{"formula": "Y2O3(110) (Ia-3) on top of SnTe(110) (Fm-3m)", "xc": "r2SCAN+rVV10", "work of interfacial separation [J m⁻²]": 0.794, "shortest interfacial contact distance [Å]": 2.10, "interface dipole potential [eV]": -1.83}
{"formula": "NbSb2(20-1) (C2/m) on top of ZnS(110) (F-43m)", "xc": "r2SCAN+rVV10", "shortest interfacial contact distance [Å]": 2.63, "interface dipole potential [eV]": -0.309}
{"formula": "C(110) (Fd-3m) on top of Cu2HgSiTe4(110) (I-42m)", "xc": "r2SCAN+rVV10", "shortest interfacial contact distance [Å]": 2.01}
{"formula": "Ru(10-10) (P63/mmc)/MgSe(100) (Fm-3m) contact", "xc": "r2SCAN+rVV10 with HSE06 band edges", "remark": "this method failed a lab check: a barrier's change between two metals on one substrate", "Schottky barrier Φn [eV]": 0.0763, "Schottky barrier Φp [eV]": 2.46}
{"formula": "ScZrN2", "sg": "R-3m", "xc": "DFT (r2SCAN)", "G [GPa]": 174, "Young's modulus [GPa]": 419}
{"formula": "Ba/AlGaSb2(110) Schottky junction", "xc": "r2SCAN with HSE06 band edges", "remark": "this method failed a lab check: a barrier's change between two contacts on one III–V crystal; this method failed a lab check: a barrier's change between two nitrides or other such compounds on Si or Ge", "Schottky barrier Φn [eV]": 0.266, "Schottky barrier Φp [eV]": 0.581}
{"formula": "Ge(100) (Fd-3m) covered by Na3OCl(100) (Pm-3m)", "xc": "r2SCAN+rVV10 with HSE06 band edges", "valence-band edge of the film above that of the substrate [eV]": -2.97, "conduction-band edge of the film above that of the substrate [eV]": 0.0164}
{"formula": "CaNb2O4(100) (Pbcm) on top of YCuO2(11-20) (P63/mmc)", "xc": "r2SCAN+rVV10", "work of interfacial separation [J m⁻²]": 1.42, "shortest interfacial contact distance [Å]": 2.08, "interface dipole potential [eV]": 1.46}
{"formula": "Si0.125Ge0.875/In0.0625Al0.75Ga0.1875As0.8125P0.1875 on GaAs(110)", "xc": "HSE06 + SOC", "valence-band edge of the first layer above that of the second layer [eV]": 1.09, "calculated Eg(first layer) [eV]": 0.764, "calculated Eg(second layer) [eV]": 1.97}
{"formula": "FeAl3Si2(001) (Pbcn)/CdZnTe2(112) (P-4m2) [zincblende (110)] contact, coincidence cell 4", "xc": "r2SCAN+rVV10 with HSE06 band edges", "remark": "this method failed a lab check: a barrier's change between two metals on one substrate", "Schottky barrier Φn [eV]": 0.440, "Schottky barrier Φp [eV]": 1.09}
{"formula": "W(110) (Im-3m)/Pb3O4(110) (Pbam) contact", "xc": "r2SCAN+rVV10 with HSE06 band edges", "remark": "this method failed a lab check: a barrier's change between two metals on one substrate", "Schottky barrier Φn [eV]": 0.252, "Schottky barrier Φp [eV]": 1.49}
{"formula": "Zn(10-10) contact to 1L phosphorene", "xc": "r2SCAN+rVV10 with HSE06 band edges", "remark": "this method failed a lab check: a barrier's change between two contacts, against spectra", "Schottky barrier Φn [eV]": 0.389, "Schottky barrier Φp [eV]": 1.13}